Calculated properties

- the aqueous cleavage of the Si-O bond of SiF3-OSi(OH)3 (a cluster model of SiO2) by water (helped by acetic acid), 3 further explicit waters, etchant at 1 mol/L, associative path: r2SCAN-D4/SMD//B3LYP-D4 (remark: this method missed its lab check) Gibbs free energy of the reactant complex relative to the separated reactants at 25 °C 4.2 kJ mol⁻¹, relative Gibbs energy of TS1 (Si-O formation, 25 °C, separated reactants taken as zero) 11.5 kJ mol⁻¹, free energy of intermediate 1 (adduct) at 25 °C with respect to the separated reactants -1.9 kJ mol⁻¹, ΔG of TS2 vs. separated reactants (Si–O formation, 25 °C) 21.9 kJ mol⁻¹, second-intermediate free energy referenced to the free reactants (adduct, 25 °C) 1.2 kJ mol⁻¹, G(INT3, adduct) − G(separated reactants) at 25 °C 16.6 kJ mol⁻¹
- wet-etch step in which aqueous OH⁻ breaks the Ge-O bond of the GeO₂ cluster model Ge(OH)₃-OGe(OH)₃, 6 further explicit waters, etchant at 1 mol/L, associative path: LC-ωPBE-D3(BJ)/SMD//B3LYP-D4 (remark: this method missed its lab check) Gibbs free energy of the reactant complex relative to the separated reactants at 25 °C -16.9 kJ mol⁻¹, activation free energy ΔG‡ from the isolated reactants to TS1 at 25 °C (H transfer with formation of the Ge-O bond) -11.2 kJ mol⁻¹, G(adduct intermediate) − G(separated reactants) at 25 °C -21.7 kJ mol⁻¹, G_rel(TS2) at 25 °C (Ge–O bond rupture, isolated reactants = 0) -2.4 kJ mol⁻¹, ΔG(separated reactants → product complex) at 25 °C -18.7 kJ mol⁻¹
- Si-N bond breaking by H2O, with assistance from NH₃, in the water-solvated Si(CH₂SiH₃)(OH)₂-NHSiH₃ cluster model of SiCN, 3 further explicit waters, etchant at 1 mol/L, associative path: r2SCAN-D4/SMD//B3LYP-D4 (remark: this method missed its lab check) Gibbs free energy of the reactant complex relative to the separated reactants at 25 °C 9.4 kJ mol⁻¹, activation free energy ΔG‡ from the isolated reactants to TS1 at 25 °C (H transfer with formation of the Si-O bond) 56.3 kJ mol⁻¹, free energy of intermediate 1 (adduct) at 25 °C with respect to the separated reactants 53.2 kJ mol⁻¹, G(TS2) − G(separated reactants) for H transfer at 25 °C 60.1 kJ mol⁻¹, second-intermediate free energy referenced to the free reactants (adduct, 25 °C) 31.8 kJ mol⁻¹, ΔG(separated reactants → product complex) at 25 °C -26.9 kJ mol⁻¹
- aqueous cleavage of the Si-P bond in SiH₂(OH)-PH₂ (cluster model of phosphorus-doped silicon) by NH₂O⁻, 3 further explicit waters, etchant at 1 mol/L, associative path: DLPNO-CCSD(T)/CBS//B3LYP-D4 plus ωB97M-V/SMD solvation (remark: this method missed its lab check) Gibbs free energy of the reactant complex relative to the separated reactants at 25 °C -21.4 kJ mol⁻¹, relative Gibbs energy of TS1 (Si-O formation, 25 °C, separated reactants taken as zero) 16.4 kJ mol⁻¹, free energy of intermediate 1 (adduct) at 25 °C with respect to the separated reactants -14.5 kJ mol⁻¹, G_rel(TS2) at 25 °C (Si–P bond rupture, isolated reactants = 0) -3.9 kJ mol⁻¹, ΔG of the second intermediate vs. separated reactants (bond broken, new group bound to the center, 25 °C) -22.4 kJ mol⁻¹, Gibbs free energy of TS3 (H transfer) relative to the separated reactants at 25 °C -18.6 kJ mol⁻¹
- Zn–Te bond cleavage in Zn(OH)(H₂O)₂-TeH (a cluster model of ZnTe) by HBr in aqueous solution, 3 further explicit waters, etchant at 1 mol/L, its parts already together, a path on which the metal first binds the new group: ωB97M-V/C-PCM//B3LYP-D4 (remark: this method missed its lab check; includes the metal's uptake of water; the metal may hold too few waters) Gibbs free energy of the reactant complex relative to the separated reactants at 25 °C -68.2 kJ mol⁻¹, relative Gibbs energy of TS1 (Zn-Br formation, 25 °C, separated reactants taken as zero) -66.0 kJ mol⁻¹, Gibbs free energy of the intermediate (bond intact, new non-water ligand on the metal) relative to the separated reactants at 25 °C -87.0 kJ mol⁻¹, G_rel(TS2) at 25 °C (Zn–Te bond rupture, isolated reactants = 0) -42.8 kJ mol⁻¹, ΔG(separated reactants → product complex) at 25 °C -53.1 kJ mol⁻¹
- wet chemical oxidation of the Si-Si bond of SiF₃-SiH₂F (Si cluster model) with aqueous H₂O₂, 3 further explicit waters, etchant at 1 mol/L, multistep oxidation: LC-ωPBE-D3(BJ)/SMD//B3LYP-D4 (remark: this method missed its lab check) Gibbs free energy of the reactant complex relative to the separated reactants at 25 °C 14.7 kJ mol⁻¹, relative Gibbs energy of TS1 (Si-O formation, 25 °C, separated reactants taken as zero) 23.8 kJ mol⁻¹, free energy ΔG of the first reaction intermediate (scissile bond intact) relative to the separate reactants at 25 °C 12.4 kJ mol⁻¹, G(TS2) − G(separated reactants) for H transfer at 25 °C 15.8 kJ mol⁻¹, ΔG(Int2) relative to separated reactants at 25 °C, with the bond still whole 14.5 kJ mol⁻¹, Gibbs energy of the third transition state relative to the separated reactants (2 Si-O bonds form, Si-Si breaks, O-O breaks and H transfer, 25 °C) 59.5 kJ/mol
- wet chemical oxidation of the Si-Si bond of SiF₃-SiH₃ (Si cluster model) with aqueous H₂SO₅, 3 further explicit waters, etchant at 1 mol/L, its parts already together, multistep oxidation: r2SCAN-D4/SMD//B3LYP-D4 (remark: this method missed its lab check) Gibbs free energy of the reactant complex relative to the separated reactants at 25 °C 25.2 kJ mol⁻¹, G(adduct intermediate) − G(separated reactants) at 25 °C 48.1 kJ mol⁻¹, Gibbs free energy of TS2 (Si–O formation, Si–Si and O–O cleavage, H transfer) relative to the separated reactants at 25 °C 34.3 kJ mol⁻¹, ΔG(separated reactants → product complex) at 25 °C -500.6 kJ mol⁻¹
- the aqueous cleavage of the Zn-Te bond of Zn(OH)(H2O)2-TeH (a cluster model of ZnTe) by H3PO4, 3 further explicit waters, etchant at 1 mol/L, a path on which the metal first binds the new group: ωB97M-V/C-PCM//B3LYP-D4 (remark: this method missed its lab check; includes the metal's uptake of water; the metal may hold too few waters) Gibbs free energy of the reactant complex relative to the separated reactants at 25 °C -47.8 kJ mol⁻¹, relative Gibbs energy of TS1 (Zn-O formation, 25 °C, separated reactants taken as zero) -27.0 kJ mol⁻¹, Gibbs free energy of the intermediate (bond intact, new non-water ligand on the metal) relative to the separated reactants at 25 °C -62.0 kJ mol⁻¹, G_rel(TS2) at 25 °C (Zn–Te bond rupture, isolated reactants = 0) -10.9 kJ mol⁻¹, ΔG(separated reactants → product complex) at 25 °C -35.3 kJ mol⁻¹